Calculations on antipolar orthorhombic (Pbca) HfO2 with La on 9.38% of the cation sites and P on 9.38% of the cation sites (stress-free, one quasi-random Hf26La3P3O64 cell) with r²SCAN+rVV10 yield an ECN of La of 6.5, a mean La bond length of 2.383 Å, an ECN of Hf of 6.4, a mean Hf bond length of 2.122 Å, an ECN of P of 4.4 and a mean P bond length of 1.627 Å.
Calculations on tetragonal (P42/nmc) Hf0.5Zr0.5O2 with La on 6.25% of the cation sites and H on 3.12% of the anion sites (stress-free, one quasi-random Hf15Zr15La2O62H2 cell) with r²SCAN+rVV10 yield an ECN of La of 7.7, a mean La bond length of 2.399 Å, an ECN of Hf of 6.3, a mean Hf bond length of 2.126 Å, an ECN of Zr of 6.8 and a mean Zr bond length of 2.156 Å.